DFT results

An O atom (bonded to 3 In and 1 Ga; 3.45 Å from the defect) at an O vacancy (charge +2; the missing O was bonded to 1 In, 2 Ga and 1 Zn; nearest metals In at 1.9 Å, Ga at 2.2 Å, Zn at 2.2 Å, Ga at 2.3 Å and Zn at 2.9 Å) in amorphous indium gallium zinc oxide with an atomic ratio of In:Ga:Zn = 2:1:1 was studied in LAK on r²SCAN geometries (remark: such values missed their lab check; a learned potential made the glass), where its quadrupole coupling C_Q of ¹⁷O equals -1.97 MHz.

An O atom (bonded to 2 In, 1 Ga and 1 Zn; 3.78 Å from the defect) at an O vacancy (charge 0; the missing O was bonded to 3 In; nearest metals In at 1.5 Å, In at 2.3 Å, In at 2.8 Å, In at 3.8 Å and In at 3.9 Å) in amorphous indium gallium zinc oxide with an atomic ratio of In:Ga:Zn = 4:1:1 was studied in r²SCAN (remark: such values missed their lab check; a learned potential made the glass; includes a lasting rearrangement of the glass), where its quadrupole coupling C_Q of ¹⁷O equals -2.98 MHz and its field-gradient asymmetry η equals 0.78.

Within r²SCAN, an O atom (bonded to 1 In and 2 Ga; 2.71 Å from the defect) at an O vacancy holding one H (charge -1; as H on metal; the missing O was bonded to 1 In and 2 Ga; nearest metals Ga at 1.7 Å, Ga at 2.1 Å, Ga at 2.5 Å, In at 3.2 Å and In at 3.4 Å) in amorphous indium gallium zinc oxide with an atomic ratio of In:Ga:Zn = 1:2:1 (remark: such values missed their lab check; a learned potential made the glass; metals trap two of the electrons, and in HSE06 such forms are almost never as stable as charge +1; includes a lasting rearrangement of the glass) is found to have a quadrupole coupling C_Q of ¹⁷O of 5.64 MHz and a field-gradient asymmetry η of 0.30.

An O atom (bonded to 4 In; 2.90 Å from the defect) at interstitial H (charge -1; as a hydroxyl; nearest metals In at 2.5 Å, In at 2.6 Å, In at 2.8 Å, In at 2.9 Å and In at 3.0 Å) in amorphous In2O3 was studied in HSE06 on r²SCAN geometries (remark: such values missed their lab check; a learned potential made the glass; it may ionize in a larger cell; metals trap two of the electrons, and in HSE06 such forms are almost never as stable as charge +1; includes a lasting rearrangement of the glass; the sign means little, as η is near 1), where its quadrupole coupling C_Q of ¹⁷O equals -1.96 MHz.

Within r²SCAN, an O atom (bonded to 2 In, 1 Ga and 1 Zn; 3.84 Å from the defect) at an O vacancy (charge +2; the missing O was bonded to 2 In, 1 Ga and 1 Zn; nearest metals In at 2.3 Å, In at 2.3 Å, Ga at 2.3 Å, Zn at 2.4 Å and Ga at 3.6 Å) in amorphous indium gallium zinc oxide with an atomic ratio of In:Ga:Zn = 3:2:1 (remark: such values missed their lab check; a learned potential made the glass; includes a lasting rearrangement of the glass) is found to have a quadrupole coupling C_Q of ¹⁷O of -3.30 MHz and a field-gradient asymmetry η of 0.61.

Within HSE06 on r²SCAN geometries, an O atom (bonded to 1 In, 1 Ga and 1 Zn; 3.23 Å from the defect) at an O vacancy holding one H (charge +1; as H on metal; the missing O was bonded to 2 In and 2 Zn; nearest metals In at 1.9 Å, Zn at 2.0 Å, Zn at 2.2 Å, In at 3.0 Å and Ga at 3.0 Å) in amorphous In-Ga-Zn oxide (In:Ga:Zn = 1:1:4) (remark: such values missed their lab check; a learned potential made the glass) is found to have a quadrupole coupling C_Q of ¹⁷O of 3.85 MHz.

Within r²SCAN, an O atom (bonded to 3 Ga and 1 Zn; to 2 Ga and 1 Zn without the defect; 2.47 Å from the defect) at an O vacancy holding one H (charge -1; as H on metal; the missing O was bonded to 2 Ga and 1 Zn; nearest metals Zn at 1.7 Å, Ga at 1.9 Å, Zn at 2.5 Å, Zn at 3.0 Å and Ga at 3.1 Å) in amorphous Ga-Zn oxide (Ga:Zn = 1:1) (remark: such values missed their lab check; a learned potential made the glass; metals trap two of the electrons; includes a lasting rearrangement of the glass; the sign means little, as η is near 1) is found to have a quadrupole coupling C_Q of ¹⁷O of -3.63 MHz and a field-gradient asymmetry η of 0.93.

Within r²SCAN, an O atom (bonded to 2 In and 2 Ga; 2.63 Å from the defect) at an O vacancy (charge +2; the missing O was bonded to 2 In and 1 Ga; nearest metals Ga at 2.0 Å, In at 2.0 Å, In at 2.5 Å, In at 3.4 Å and In at 3.4 Å) in amorphous indium gallium oxide with an atomic In:Ga ratio of 2:1 (remark: such values missed their lab check; a learned potential made the glass) is found to have a quadrupole coupling C_Q of ¹⁷O of 1.65 MHz and a field-gradient asymmetry η of 0.78.

Within LAK on r²SCAN geometries, an O atom (bonded to 2 Ga and 1 Zn; 2.69 Å from the defect) at an O vacancy (charge 0; the missing O was bonded to 2 Ga and 1 Zn; nearest metals Ga at 1.4 Å, Zn at 1.7 Å, Ga at 1.8 Å, Zn at 3.3 Å and Ga at 3.5 Å) in amorphous gallium zinc oxide with an atomic Ga:Zn ratio of 2:1 (remark: such values missed their lab check; a learned potential made the glass) is found to have a quadrupole coupling C_Q of ¹⁷O of 4.57 MHz.

An O atom (bonded to 2 Ga and 1 Zn at 1.83 to 1.95 Å) in amorphous indium gallium zinc oxide with an atomic ratio of In:Ga:Zn = 1:3:2 (no defects, quench #6) was studied in r²SCAN with semicore states (remark: such values missed their lab check; a learned potential made the glass), where its quadrupole coupling C_Q of ¹⁷O equals 5.68 MHz.

Within HSE06 on r²SCAN geometries, an O atom (of a hydroxyl; neighbours In at 2.18 Å (which has 5 O), In at 2.26 Å (6 O), In at 2.26 Å (6 O); H at 1.032 Å; 1.03 Å from the defect) at interstitial H (charge +1; as a hydroxyl; nearest metals In at 2.4 Å, Zn at 2.5 Å, In at 2.6 Å, In at 2.7 Å and In at 3.0 Å) in amorphous indium gallium zinc oxide with an atomic ratio of In:Ga:Zn = 5:1:6 (remark: such values missed their lab check; a learned potential made the glass) is found to have a quadrupole coupling C_Q of ¹⁷O of 4.45 MHz and a field-gradient asymmetry η of 0.40.

An O atom (bonded to 1 In and 2 Ga; 2.80 Å from the defect) at interstitial H (charge -1; as H on metal; nearest metals Ga at 1.6 Å, In at 2.3 Å, Ga at 3.0 Å, In at 3.1 Å and Ga at 3.2 Å) in amorphous In-Ga oxide (In:Ga = 1:5) was studied in HSE06 on r²SCAN geometries (remark: such values missed their lab check; a learned potential made the glass; usually not the lowest form at this charge), where its quadrupole coupling C_Q of ¹⁷O equals 6.17 MHz.

An O atom (bonded to 4 In at 2.08 to 2.30 Å) in amorphous In-Zn oxide (In:Zn = 5:1) (defect-free, quenched sample 4) was studied in r²SCAN with semicore states (remark: such values missed their lab check; a learned potential made the glass), where its quadrupole coupling C_Q of ¹⁷O equals -2.53 MHz.

An O atom (bonded to 4 Zn at 1.92 to 2.12 Å) in amorphous gallium zinc oxide with an atomic Ga:Zn ratio of 1:5 (no defects, quench #3) was studied in r²SCAN with semicore states (remark: such values missed their lab check; a learned potential made the glass), where its quadrupole coupling C_Q of ¹⁷O equals 3.62 MHz.

An O atom (bonded to 4 In; 3.02 Å from the defect) at an O vacancy (charge +2; the missing O was bonded to 3 In and 1 Zn; nearest metals In at 2.3 Å, In at 2.3 Å, In at 2.6 Å, Zn at 2.7 Å and In at 3.3 Å) in amorphous indium zinc oxide with an atomic In:Zn ratio of 2:1 was studied in HSE06 on r²SCAN geometries (remark: such values missed their lab check; a learned potential made the glass; includes a lasting rearrangement of the glass), where its quadrupole coupling C_Q of ¹⁷O equals 4.02 MHz.

An O atom (bonded to 3 Zn; 3.87 Å from the defect) at interstitial H (charge -1; as H on metal; nearest metals Zn at 1.6 Å, Zn at 1.7 Å, Zn at 2.0 Å, Zn at 2.7 Å and Zn at 3.4 Å) in amorphous gallium zinc oxide with an atomic Ga:Zn ratio of 1:2 was studied in LAK on r²SCAN geometries (remark: such values missed their lab check; a learned potential made the glass; usually not the lowest form at this charge), where its quadrupole coupling C_Q of ¹⁷O equals 4.52 MHz.

Within r²SCAN, an O atom (bonded to 1 In, 1 Ga and 2 Zn; 2.92 Å from the defect) at an O vacancy (charge +2; the missing O was bonded to 4 In; nearest metals In at 2.3 Å, In at 2.4 Å, In at 2.4 Å, Zn at 2.8 Å and In at 3.3 Å) in amorphous In-Ga-Zn oxide (In:Ga:Zn = 1:1:2) (remark: such values missed their lab check; a learned potential made the glass; includes a lasting rearrangement of the glass) is found to have a quadrupole coupling C_Q of ¹⁷O of -3.29 MHz and a field-gradient asymmetry η of 0.15.

An O atom (bonded to 2 In and 2 Zn; 3.14 Å from the defect) at an O vacancy holding one H (charge -1; as H on metal; the missing O was bonded to 1 In and 3 Zn; nearest metals Zn at 1.9 Å, Zn at 2.1 Å, In at 2.3 Å, Zn at 2.4 Å and Zn at 2.8 Å) in amorphous indium zinc oxide with an atomic In:Zn ratio of 1:2 was studied in LAK on r²SCAN geometries (remark: such values missed their lab check; a learned potential made the glass; it may ionize in a larger cell; metals trap two of the electrons, and in HSE06 such forms are almost never as stable as charge +1), where its quadrupole coupling C_Q of ¹⁷O equals 2.21 MHz.

An O atom (bonded to 3 Ga at 1.85 to 1.96 Å) in amorphous indium gallium zinc oxide with an atomic ratio of In:Ga:Zn = 1:4:1 (no defects, quench #4) was studied in LAK on r²SCAN geometries (remark: such values missed their lab check; a learned potential made the glass), where its quadrupole coupling C_Q of ¹⁷O equals 4.99 MHz.

An O atom (bonded to 2 Ga and 1 Zn; to 3 Ga without the defect; 3.43 Å from the defect) at interstitial H (charge -1; as a hydroxyl; nearest metals Ga at 2.4 Å, Zn at 2.5 Å, Zn at 2.5 Å, Ga at 2.6 Å and Ga at 2.7 Å) in amorphous gallium zinc oxide with an atomic Ga:Zn ratio of 5:1 was studied in HSE06 on r²SCAN geometries (remark: such values missed their lab check; a learned potential made the glass; metals trap two of the electrons; includes a lasting rearrangement of the glass; the sign means little, as η is near 1), where its quadrupole coupling C_Q of ¹⁷O equals 3.00 MHz.

An O atom (bonded to 2 In and 1 Ga; 3.39 Å from the defect) at interstitial H (charge -1; as a hydroxyl; nearest metals Ga at 2.4 Å, Ga at 2.5 Å, Ga at 2.6 Å, Ga at 2.6 Å and In at 2.8 Å) in amorphous In-Ga oxide (In:Ga = 1:2) was studied in r²SCAN (remark: such values missed their lab check; a learned potential made the glass; metals trap two of the electrons, and in HSE06 such forms are almost never as stable as charge +1; includes a lasting rearrangement of the glass), where its quadrupole coupling C_Q of ¹⁷O equals 3.38 MHz and its field-gradient asymmetry η equals 0.35.

Within r²SCAN, an O atom (bonded to 3 In; 1.71 Å from the defect) at interstitial H (charge -1; as a hydroxyl; nearest metals Ga at 2.5 Å, In at 2.7 Å, In at 2.9 Å, In at 2.9 Å and In at 2.9 Å) in amorphous In-Ga-Zn oxide (In:Ga:Zn = 10:1:1) (remark: such values missed their lab check; a learned potential made the glass; metals trap two of the electrons, and in HSE06 such forms are almost never as stable as charge +1) is found to have a quadrupole coupling C_Q of ¹⁷O of -3.95 MHz and a field-gradient asymmetry η of 0.59.

An O atom (bonded to 1 In and 4 Zn; 2.88 Å from the defect) at interstitial H (charge +1; as a hydroxyl; nearest metals In at 2.5 Å, In at 2.6 Å, Ga at 2.6 Å, Zn at 2.7 Å and In at 2.7 Å) in amorphous In-Ga-Zn oxide (In:Ga:Zn = 2:1:3) was studied in r²SCAN (remark: such values missed their lab check; a learned potential made the glass), where its quadrupole coupling C_Q of ¹⁷O equals -1.49 MHz and its field-gradient asymmetry η equals 0.74.

An O atom (of a hydroxyl; neighbours Ga at 1.92 Å (which has 4 O), In at 2.15 Å (6 O); H at 0.989 Å; 0.99 Å from the defect) at an O vacancy holding two H (charge +2; as one H on metal and a hydroxyl; the missing O was bonded to 1 In, 1 Ga and 1 Zn; nearest metals Ga at 1.7 Å, In at 2.3 Å, Zn at 2.4 Å, In at 3.3 Å and Zn at 3.4 Å) in amorphous indium gallium zinc oxide with an atomic ratio of In:Ga:Zn = 2:1:2 was studied in HSE06 on r²SCAN geometries (remark: such values missed their lab check; a learned potential made the glass; the sign means little, as η is near 1), where its quadrupole coupling C_Q of ¹⁷O equals 5.11 MHz and its field-gradient asymmetry η equals 0.95.